compound & case & theory & remark & Bader charge on Hf at the site of attack [e] & Bader charge on the leaving O atom [e] & Bader charge on the O atom of the molecule [e] & q$_{Bader}$(transferred H) [e] \\
\hline
amorphous HfSiO4 & reaction Hf-O + H2O → Hf-OH + H-O of one molecule with one Hf-O bond, at one 2.01 Å bond picked for a low transition state, with the attacked Hf bonded to 6 O, and the leaving O to 1 Si and 1 Hf at an angle of 103° to the bond, with the molecule beside it, before it reacts & r2SCAN+rVV10 & a learned potential made the glass; other bonds change too & 2.58 & -1.48 & -1.33 & 0.68 \\